{"formula": "N in place of O at the 180° domain wall on (010) in polar orthorhombic (Pca21) ZrO2", "case": "with the tetragonal pattern kept and the polar layers in register, charge -1, defect at (0.25, 0.75, 0.25) of the non-polar parent's cell, 3-fold O site, one defect per 54 Å² of wall, wall moving with oxygen staying in its cation tetrahedron", "xc": "r2SCAN on r2SCAN+rVV10 geometries", "remark": "not checked against measurements", "ΔE‡ for motion of the undefected domain wall, same area of wall [eV]": 0.056}
{"formula": "La in place of Zr paired with a vacancy of O at the 180° domain wall on (100) in polar orthorhombic (Pca21) ZrO2", "case": "with the tetragonal pattern reversed and the polar layers in register, charge +1, defect at (0, 0, 0) and (-0.25, -0.25, 0.25) of the non-polar parent's cell, 3-fold O site, one defect per 51 Å² of wall, wall moving with oxygen crossing the cation plane", "xc": "r2SCAN+rVV10", "remark": "not checked against measurements", "ΔE‡ for motion of the undefected domain wall, same area of wall [eV]": 0.077}
{"formula": "boron substituting for zinc at the 180-degree domain wall on (21-30) in wurtzite ZnO", "case": "stepped IDB* (a kink each 2½ cells), propagating through movement of those kinks, net defect charge +1, one defect in each 89 Å² of wall", "xc": "r2SCAN on r2SCAN+rVV10 geometries", "remark": "not checked against measurements", "ΔE‡ for motion of the undefected domain wall, same area of wall [eV]": 0.486}
{"formula": "Y in place of Hf at the 180° domain wall on (010) in polar orthorhombic (Pca21) HfO2", "case": "with the tetragonal pattern kept and the polar layers in register, at +1% biaxial strain across the polar axis, charge -1, defect at (0, 0, 0) of the non-polar parent's cell, one defect per 53 Å² of wall, wall moving with oxygen staying in its cation tetrahedron", "xc": "r2SCAN+rVV10", "remark": "not checked against measurements", "ΔE‡ for motion of the undefected domain wall, same area of wall [eV]": 0.315}